Calculated properties

PBE0 run on BaSrTi2O6 in P4mm, tetragonal, +2.4% uniaxial strain along [100] finished: calculated VBM–CBM gap = 3.98 eV [lab value: Ba0.5Sr0.5TiO3 (alloy, Pm-3m): optical gap = 3.05 eV (film, spin-coated at 5500 rpm on Si, annealed at 850 C, Tauc plot from reflectance)]
PBE+D4 run on In6N5P in P3m1, trigonal finished: electronic DOS in a window of about ±0.4 eV centered on the Fermi energy = 0.066 states/eV per atom